Calculated properties

Compound	Space group	System	Method	Remark	E_b,p (classical, CC diagram, q = 0 before capture) [eV]
wurtzite GaN	P63mc	vacancy of Ga, net spin 0 μB at charge +1 and 1 μB at charge 0, in a metastable form at charge 0	DD-r²SCAN	the spin is unsure; may be a broken-symmetry spin state; from an extrapolated curve; such barriers missed their lab check, and real ones can be far lower	0.07